## amorphous InGaZnO4 quenched at 3 K/ps, O atom (bonded to 1 In, 1 Ga and 1 Zn at 1.84 to 2.16 Å), melt-quench model no. 6, without defects
r2SCAN with semicore states results
remark: such values missed their lab check; a learned potential made the glass
quadrupole coupling C_Q of ¹⁷O: 5.40 MHz

## non-crystalline Ga-Zn oxide of metal composition Ga:Zn = 5:1, O atom (bonded to 3 Ga; 3.07 Å from the defect) at an O vacancy (charge 0; the missing O was bonded to 2 Ga and 1 Zn; nearest metals Ga at 1.6 Å, Ga at 1.7 Å, Zn at 2.6 Å, Ga at 3.0 Å and Ga at 3.3 Å)
HSE06 on r2SCAN geometries results
remark: such values missed their lab check; a learned potential made the glass
quadrupole coupling C_Q of ¹⁷O: 4.83 MHz

## amorphous Ga-Zn oxide (Ga:Zn = 2:1), O atom (bonded to 2 Ga and 1 Zn; 3.24 Å from the defect) at an O vacancy with one H 3.6 Å away (charge -1; as H on metal; the missing O was bonded to 2 Ga and 1 Zn; the metals nearest to the vacant site are Ga at 1.5 Å, Ga at 1.6 Å, Zn at 2.1 Å, Ga at 3.2 Å and Ga at 3.2 Å)
LAK on r2SCAN geometries results
remark: such values missed their lab check; a learned potential made the glass; metals trap two of the electrons; includes a lasting rearrangement of the glass
quadrupole coupling C_Q of ¹⁷O: 4.97 MHz

## non-crystalline In-Zn oxide of metal composition In:Zn = 2:1, O atom (bonded to 1 In and 3 Zn; 2.98 Å from the defect) at an O vacancy holding one H (charge +1; as H on metal; the missing O was bonded to 1 In and 2 Zn; nearest metals Zn at 1.9 Å, In at 1.9 Å, Zn at 2.4 Å, In at 3.4 Å and In at 3.5 Å)
LAK on r2SCAN geometries results
remark: such values missed their lab check; a learned potential made the glass
quadrupole coupling C_Q of ¹⁷O: -2.86 MHz

## non-crystalline In-Ga oxide of metal composition In:Ga = 1:2, O atom (bonded to 2 In and 1 Ga; 2.88 Å from the defect) at an O vacancy holding one H (charge +1; as H on metal; the missing O was bonded to 2 In and 2 Ga; nearest metals Ga at 1.9 Å, In at 2.1 Å, In at 2.3 Å, Ga at 2.5 Å and Ga at 3.7 Å)
r2SCAN results
remark: such values missed their lab check; a learned potential made the glass; the structure isn't a minimum in HSE06
quadrupole coupling C_Q of ¹⁷O: 5.63 MHz
field-gradient asymmetry η: 0.55

## amorphous In-Ga-Zn-O (In:Ga:Zn = 4:2:3), O atom (bonded to 3 In; 3.11 Å from the defect) at an O vacancy with one H 2.8 Å away (charge -1; as H on metal; the missing O was bonded to 3 In; the metals nearest to the vacant site are In at 1.9 Å, In at 2.0 Å, In at 2.5 Å, In at 3.1 Å and In at 3.2 Å)
LAK on r2SCAN geometries results
remark: such values missed their lab check; a learned potential made the glass; metals trap two of the electrons, and in HSE06 such forms are almost never as stable as charge +1
quadrupole coupling C_Q of ¹⁷O: 4.96 MHz

## non-crystalline In-Ga oxide of metal composition In:Ga = 1:5, O atom (bonded to 3 Ga; 3.46 Å from the defect) at an O vacancy (charge +2; the missing O was bonded to 3 Ga; nearest metals Ga at 2.1 Å, Ga at 2.5 Å, Ga at 2.8 Å, Ga at 3.1 Å and Ga at 3.2 Å)
LAK on r2SCAN geometries results
remark: such values missed their lab check; a learned potential made the glass
quadrupole coupling C_Q of ¹⁷O: 4.72 MHz

## non-crystalline In-Ga oxide of metal composition In:Ga = 2:1, O atom (bonded to 2 In and 2 Ga at 1.85 to 2.29 Å), melt-quench model no. 4, without defects
r2SCAN with semicore states results
remark: such values missed their lab check; a learned potential made the glass
quadrupole coupling C_Q of ¹⁷O: -2.45 MHz

## amorphous Ga-Zn oxide (Ga:Zn = 1:2), O atom (bonded to 4 Zn; 3.00 Å from the defect) at an O vacancy holding two H (charge +2; as one H on metal and a hydroxyl; the missing O was bonded to 4 Zn; nearest metals Zn at 1.8 Å, Zn at 1.9 Å, Zn at 2.1 Å, Zn at 2.4 Å and Zn at 3.4 Å)
r2SCAN results
remark: such values missed their lab check; a learned potential made the glass
quadrupole coupling C_Q of ¹⁷O: -2.76 MHz
field-gradient asymmetry η: 0.41

## amorphous In-Ga-Zn-O (In:Ga:Zn = 1:4:1), O atom (bonded to 1 In and 2 Ga; 3.11 Å from the defect) at interstitial H (charge -1; as a hydroxyl; nearest metals Ga at 2.2 Å, Ga at 2.7 Å, Ga at 2.7 Å, Ga at 2.8 Å and In at 3.0 Å)
r2SCAN results
remark: such values missed their lab check; a learned potential made the glass; metals trap two of the electrons, and in HSE06 such forms are almost never as stable as charge +1; includes a lasting rearrangement of the glass
quadrupole coupling C_Q of ¹⁷O: 4.64 MHz
field-gradient asymmetry η: 0.66

## amorphous In-Ga-Zn-O (In:Ga:Zn = 1:3:6), O atom (bonded to 4 Zn; 3.04 Å from the defect) at an O vacancy (charge 0; the missing O was bonded to 2 Ga and 2 Zn; nearest metals Ga at 1.5 Å, Zn at 1.6 Å, Zn at 2.3 Å, Ga at 2.7 Å and Ga at 3.5 Å)
r2SCAN results
remark: such values missed their lab check; a learned potential made the glass
quadrupole coupling C_Q of ¹⁷O: 1.44 MHz
field-gradient asymmetry η: 0.54

## amorphous In-Ga-Zn oxide (In:Ga:Zn = 3:2:1), O atom (bonded to 2 In and 2 Ga at 1.90 to 2.54 Å), defect-free, quenched sample 7
r2SCAN with semicore states results
remark: such values missed their lab check; a learned potential made the glass
quadrupole coupling C_Q of ¹⁷O: -2.89 MHz

## amorphous In-Ga-Zn oxide (In:Ga:Zn = 5:1:6), O atom (bonded to 2 In and 1 Zn; 2.78 Å from the defect) at an O vacancy holding two H (charge 0; as one H on metal and a hydroxyl; the missing O was bonded to 2 In and 1 Ga; nearest metals Ga at 1.9 Å, In at 2.3 Å, In at 2.5 Å, Zn at 3.2 Å and Zn at 3.8 Å)
HSE06 on r2SCAN geometries results
remark: such values missed their lab check; a learned potential made the glass; it may ionize in a larger cell
quadrupole coupling C_Q of ¹⁷O: 6.63 MHz

## amorphous In-Ga-Zn-O (In:Ga:Zn = 2:3:1), O atom (bonded to 1 In and 2 Ga; 3.80 Å from the defect) at interstitial H (charge -1; as H on metal; nearest metals In at 1.9 Å, In at 2.0 Å, Ga at 2.7 Å, In at 3.1 Å and Zn at 3.2 Å)
LAK on r2SCAN geometries results
remark: such values missed their lab check; a learned potential made the glass; usually not the lowest form at this charge; includes a lasting rearrangement of the glass
quadrupole coupling C_Q of ¹⁷O: 4.72 MHz

## amorphous In-Ga-Zn-O (In:Ga:Zn = 1:3:2), O atom (neighbours Ga at 1.92 Å (which has 4 O), Ga at 1.94 Å (4 O), Zn at 2.01 Å (3 O), Zn at 2.07 Å (4 O); 3.51 Å from the defect) at an O vacancy holding one H (charge +1; as H on metal; the missing O was bonded to 1 Ga and 3 Zn; nearest metals Zn at 1.9 Å, Zn at 1.9 Å, Ga at 2.4 Å, Zn at 3.0 Å and Ga at 3.4 Å)
r2SCAN results
remark: such values missed their lab check; a learned potential made the glass
quadrupole coupling C_Q of ¹⁷O: 2.62 MHz
field-gradient asymmetry η: 0.69

## amorphous In-Ga-Zn-O (In:Ga:Zn = 10:1:1), O atom (bonded to 4 In; 3.31 Å from the defect) at an O vacancy (charge +2; the missing O was bonded to 3 In and 1 Ga; nearest metals Ga at 2.0 Å, In at 2.3 Å, In at 2.4 Å, In at 2.9 Å and In at 3.5 Å)
LAK on r2SCAN geometries results
remark: such values missed their lab check; a learned potential made the glass; includes a lasting rearrangement of the glass
quadrupole coupling C_Q of ¹⁷O: -2.49 MHz